Calculated properties

formula	space group	method	per-atom electron population of the occupied Nb(4d) states	centre of gravity of the occupied Nb 4d states with respect to the Fermi energy [eV]	per-atom electron population of the occupied Pd(4d) states	centre of gravity of the occupied Pd 4d states with respect to the Fermi energy [eV]	per-atom electron population of the occupied Pt(5d) states	centre of gravity of the occupied Pt 5d states with respect to the Fermi energy [eV]
Nb2Pd8Pt	C2/m, #12	r²SCAN	4.0	-3.16	9.2	-3.09	8.9	-3.76